{"formula": "Ga6Se5S", "sg": "P3m1, No. 156", "case": "+2.4% uniaxial strain along [1-100], other dimensions held", "xc": "PET-OMAD-S+D3(BJ) (machine-learned potential)", "strain-induced change in total energy [meV atom⁻¹]": 3.967, "stress along the uniaxial loading direction (positive for tension) [GPa]": 2.286}
{"formula": "Ta2NbCN2", "sg": "Pm, No. 6", "case": "+4.5% shear strain between [100] and [010]", "xc": "PET-OMat-S (machine-learned potential)", "strain-induced change in total energy [meV atom⁻¹]": 11.31, "τ [GPa]": 6.817}
{"formula": "MgCdSe2", "sg": "P-4m2", "case": "-0.75% biaxial strain in the (100) plane", "xc": "r²SCAN", "strain-induced change in total energy [meV atom⁻¹]": 0.748, "mean in-plane stress (negative in compression) [GPa]": -0.580}
{"formula": "In3AlSe6", "sg": "R3, No. 146", "case": "+1.5% biaxial strain in the (0001) plane, other dimensions held", "xc": "SevenNet-0 (machine-learned potential)", "strain-induced change in total energy [meV atom⁻¹]": 4.829, "mean in-plane stress (negative in compression) [GPa]": 1.955}
{"formula": "SnGe2Si5", "sg": "Pmm2", "case": "-1.2% biaxial strain in the (100) plane", "xc": "r²SCAN", "strain-induced change in total energy [meV atom⁻¹]": 3.831, "mean in-plane stress (negative in compression) [GPa]": -2.315}
{"formula": "zirconium oxide", "sg": "P42/nmc, No. 137", "case": "+1.5% shear strain between [100] and [001]", "xc": "GGA-PBEsol", "strain-induced change in total energy [meV atom⁻¹]": 0.262, "τ [GPa]": 0.505}
{"formula": "Ir4P4Te3S", "sg": "R3", "case": "-3% biaxial strain in the (0001) plane", "xc": "r2SCAN+D3(BJ)", "strain-induced change in total energy [meV atom⁻¹]": 33.41, "mean in-plane stress (negative in compression) [GPa]": -10.62}
{"formula": "ScInAl2N4", "sg": "P-4m2", "case": "+2.4% biaxial strain in the (100) plane, other dimensions held", "xc": "GGA-PBEsol", "strain-induced change in total energy [meV atom⁻¹]": 16.85, "mean in-plane stress (negative in compression) [GPa]": 8.742}
{"formula": "stannite CCdTS", "sg": "I-42m, No. 121", "case": "-1.2% uniaxial strain along [001]", "xc": "r²SCAN", "strain-induced change in total energy [meV atom⁻¹]": 0.415, "stress along the uniaxial loading direction (positive for tension) [GPa]": -0.516}
{"formula": "Si4GeSn3", "sg": "P2, No. 3", "case": "+1.2% uniaxial strain along [001]", "xc": "PET-MAD-S 1.6 (machine-learned potential)", "strain-induced change in total energy [meV atom⁻¹]": 0.769, "stress along the uniaxial loading direction (positive for tension) [GPa]": 0.812}
{"formula": "MgCdZn2S4", "sg": "Cm, No. 8", "case": "+2.4% biaxial strain in the (001) plane, other dimensions held", "xc": "r2SCAN+SOC", "strain-induced change in total energy [meV atom⁻¹]": 11.25, "mean in-plane stress (negative in compression) [GPa]": 3.302}
{"formula": "Mg2CdZnO4", "sg": "P4mm, No. 99", "case": "-1.5% biaxial strain in the (001) plane", "xc": "BLYP", "remark": "doubtful: it relaxed to a cell whose proportions differ from the given one's by over 8%", "strain-induced change in total energy [meV atom⁻¹]": 0.318, "mean in-plane stress (negative in compression) [GPa]": -0.097}
{"formula": "smithsonite (zinc carbonate)", "sg": "R-3c, No. 167", "case": "-3% biaxial strain in the (11-20) plane, other dimensions held", "xc": "r²SCAN", "strain-induced change in total energy [meV atom⁻¹]": 17.40, "mean in-plane stress (negative in compression) [GPa]": -10.76}
{"formula": "PdF4", "sg": "Fdd2", "case": "+2.4% biaxial strain in the (001) plane, other dimensions held", "xc": "MACE-MPA-0+D3(BJ) (machine-learned potential)", "strain-induced change in total energy [meV atom⁻¹]": 5.377, "mean in-plane stress (negative in compression) [GPa]": 2.655}
{"formula": "Ti5MoCo4", "sg": "P4/mmm, No. 123", "case": "+1.5% biaxial strain in the (110) plane, other dimensions held", "xc": "EAM (force field)", "strain-induced change in total energy [meV atom⁻¹]": 6.224, "mean in-plane stress (negative in compression) [GPa]": 4.335}
{"formula": "BeZnSeTe", "sg": "Pmm2", "case": "+3.6% uniaxial strain along [001], other dimensions held", "xc": "r²SCAN", "strain-induced change in total energy [meV atom⁻¹]": 8.487, "stress along the uniaxial loading direction (positive for tension) [GPa]": 3.328}